## CoSc3C4 (space group Immm)
r²SCAN results
ρ_calc: 4.54 g/cm3
formation energy with respect to competing phases: -50 meV/atom
cohesive energy per atom: 6.44 eV per atom
density of states at the Fermi level: 0.26 per eV per atom

## AlHg2CuS4 (space group I-4), interstitial F atom
the study of a defect (r2SCAN, against HSE06's band edges, with one trapped carrier's self-interaction removed) results
defect formation energy for a midgap Fermi level, minimized over the allowed atomic chemical potentials: 1.85 eV
interstitial formation energy at mid-gap (elemental reference): -2.22 eV

## WIn2O6 (space group P2_12_12_1), interstitial Zn atom
r2SCAN, against HSE06's band edges results
deepest defect energy level (above the VBM or below the CBM, whichever is closer): 0.81 eV

## BiPtBa (space group Pnma)
r2SCAN+rVV10 results
bulk modulus K: 64 GPa

## ZnTi3N2 (space group P63/mmc)
PBEsol results
bulk modulus K: 177 GPa

## tristrontium aluminate (space group I4/mmm), gap: HSE06, wavelength: 589, thickness: 500
r2SCAN with independent particles and HSE06's gap, at 589 nm results
refractive index n at 589 nm (below the direct band gap): 1.82
birefringence at 589 nm (if below the direct band gap): 0.026

## Au2AgPd8 (space group C2/m)
r²SCAN results
bulk modulus K: 169 GPa

## URh2O6 (space group P4_2/mnm)
HSE06 results
theoretical minimum direct band gap: 2.25 eV
ρ_calc: 8.56 g/cm3
formation energy with respect to competing phases: -27 meV/atom

## CuTiSi (space group Pnma), (013)-oriented surface
r²SCAN results
specific surface energy: 2.07 J m-2

## Lu2Si2O7 (space group C2/m)
r²SCAN results
enthalpy of formation: -3.48 eV per atom

## PdV2O6 (space group P42/mnm)
r2SCAN+U+rVV10 results
magnetization M: 0.00 μB/atom

## La2Cu2Al (space group P4/mbm), (211) surface
r2SCAN+rVV10 results
remark: perhaps lowered by a distortion
specific surface energy: 1.11 J m-2

## La3CSb (space group P6_3/mmc)
r²SCAN results
largest local moment: 0.09 Bohr magnetons
J_s: 0.09 T
absolute DOS spin polarization at E_F: 2 %

## MnGa4O8 (space group C2/m)
r²SCAN results
enthalpy of formation: -2.06 eV per atom

## Sn4ZrO10 (space group P-1)
HSE06 results
enthalpy of formation: -2.04 eV per atom

## LaPd2In2 (space group P21/m), (101) surface
r²SCAN results
specific surface energy: 1.01 J m-2

## V3Ca7N9 (space group P-1)
r²SCAN results
magnetization M: 0.00 μB/atom

## VCu3Ba2S6 (space group C2/c)
r²SCAN results
enthalpy of formation: -1.26 eV per atom

## La7Ir5 (space group C2/m)
r2SCAN+rVV10 results
bulk modulus K: 73 GPa

## pyrite-type zinc diselenide
r2SCANh results
magnetization M: 0.00 μB/atom

## Pd5Si (space group C2/m), interstitial Be atom
r²SCAN results
E_b of one added Be atom: 0.11 eV
volume change on inserting one Be atom: 11.0 Å³
change in the cell's net magnetic moment due to a single beryllium interstitial: 0.00 Bohr magnetons

## bismuth iridate (space group Fd-3m), (110)-oriented surface
r²SCAN results
specific surface energy: 1.28 J m-2

## Magnéli phase V5O9, (121)-oriented surface
r2SCAN+U results
specific surface energy: 0.90 J m-2

## Zr3Sn2S8 (space group C2/m), (100) surface
r²SCAN results
ionization potential: 5.34 eV

## Cu2BaGeS4 (space group P3_121)
r²SCAN results
ρ_calc: 4.47 g/cm3
formation energy with respect to competing phases: -3 meV/atom
cohesive energy per atom: 4.16 eV per atom
experiment: Cu2BaGeS4 (trigonal): density = 4.43 g/cm³ (from lattice parameters, X-ray)

## Ga7InCu8O16 (space group P1), gap: HSE06, wavelength: 589, thickness: 500
r²SCAN results
theoretical E_P at the smallest direct gap: 0.02 eV

## Mo7Nb8SbO32 (space group Fmm2)
HSE06 results
ρ_calc: 5.92 g/cm3
formation energy with respect to competing phases: 67 meV/atom

## MnZnSi2O6 (space group C2/c), (010)-oriented surface
r²SCAN results
ionization potential: 5.26 eV

## AlTa2 (space group I4/mcm)
r²SCAN results
bulk modulus K: 190 GPa

## Sc15BiSr16O40 (space group Cm)
r²SCAN results
ρ_calc: 4.59 g/cm3
formation energy with respect to competing phases: 87 meV/atom
cohesive energy per atom: 6.16 eV per atom

## UH2Br2 (space group C2/m)
r2SCAN+rVV10 results
enthalpy of formation: -1.05 eV per atom

## perovskite IrSrO3, (100)-oriented surface
RPBE results
RPBE ΔE_ads(*O): 0.93 eV
RPBE ΔE_ads(*Cl): -0.86 eV
difference in energy of adsorption (O minus Cl) at the GGA-RPBE level: 1.79 eV